Simulation summary

HSE06 gives silicon yttrium oxynitride glass (Y/(Si+Y) = 0.23, N/(N+O) = 0.37) (remark: a learned potential made the glass) a theoretical gap with tail states of 4.439 eV.
HSE06 predicts that silicon aluminum lanthanum oxynitride glass (Al/(Si+Al+La) = 0.25, La/(Si+Al+La) = 0.17, N/(N+O) = 0.39) (remark: a learned potential made the glass) has a theoretical gap with tail states of 4.289 eV.
HSE06 gives Al$_{0.44}$Si$_{0.32}$Sc$_{0.24}$O$_{1.66}$ glass (remark: a learned potential made the glass) a theoretical gap with tail states of 5.594 eV.
HSE06 gives Al$_{0.72}$Si$_{0.2}$La$_{0.08}$O$_{1.6}$ glass (remark: a learned potential made the glass) a theoretical gap with tail states of 5.400 eV.